The Ni_Pt defect in BaPtTi in #129 (1 in 8) was studied in r2SCAN meta-GGA, where its lattice constant a equals 4.506 Å, its lattice parameter c equals 7.952 Å, its ⟨d⟩ from the doped site to its 4 NNs equals 2.428 Å and its change in average atomic volume equals 1.589 %.